Calculated properties

1. gaseous FeF2(CO)3, name: tricarbonyldifluoroiron: ωB97X-D3(BJ) max. bond angle C-Fe-F 102 °, F–Fe–F interatomic angle 157 °